{"compound": "WFeRhPt", "space_group": "#119", "method": "DFT-r2SCAN", "W 5d partial density of states at the Fermi level per eV per W atom": 0.56, "Fe 3d partial density of states at the Fermi level per eV per Fe atom": 0.46, "Rh 4d partial density of states at the Fermi level per eV per Rh atom": 0.28, "Pt 5d partial density of states at the Fermi level per eV per Pt atom": 0.17}